Simulation summary

paraguanajuatite (Bi$_2$Se$_3$), free-standing 2D crystal, 2 layers; DFT (LDA); electron affinity 5.48 eV
ZrTiTe$_4$ [P2/m, #10]; PBE+D3(BJ); mean layer spacing 6.426 Å
Li12Cl9IBr2 [C2/m]; PBE+D3(BJ); average volume per atom 17.4 A^3/atom
Mg$_2$SnSiN$_4$ [I$\bar{4}$, #82]; DFT-PBEsol; hole effective mass (harmonic mean over directions) 1.067 m₀; G$_{Hill}$ 76.20 GPa; Young's modulus (Voigt–Reuss–Hill average) 195.7 GPa; second-order elastic constant C$_{11}$ 225.5 GPa; second-order elastic constant C$_{12}$ 101.7 GPa
TaTiC$_2$ [P4/mmm, #123], (110) face, 4.4 Å film; PET-MAD-S 1.6 (machine-learned potential); surface energy per unit area 2.00 J/m2
MnSb [P6$_3$/mmc, #194], (11$\bar{2}$0) face, 8.0 Å film; DFT-PBE; workfunction 4.19 eV
Mn$_2$P [P$\bar{6}$2m, #189], point defect B$_{P}$ (site 1 of 2), 16.7% B; DFT-PBE; lattice parameter a 6.008 Å; unit-cell edge length c 3.229 Å; mean distance between the dopant and its 9 nearest neighbours 2.290 Å; relative change in volume per atom -2.981 %
vacancy-ordered double perovskite Cs$_2$PbCl$_6$, (110) face, 11.5 Å film; DFT-PBE; calculated min. direct gap 1.474 eV
Sr$_2$Pd$_4$As$_2$BiP [P4mm, #99]; DFT (r2SCAN); average volume per atom 20.9 A^3/atom
Li$_2$NaHg [Fm$\bar{3}$m, #225]; revTPSS; mean density of states in a window of roughly ±0.4 eV centred on E$_F$ 0.446 states/eV per atom
IrPtSi2 [Cm], neutral Ir vacancy (site 3 of 3), 32-atom cell; DFT-PBEsol; mean density of states in a window of roughly ±0.4 eV centred on E$_F$ 0.191 states/eV per atom
Ca$_2$PbTiO$_6$ [I4/m, #87]; LDA+U; average volume per atom 12.3 A^3/atom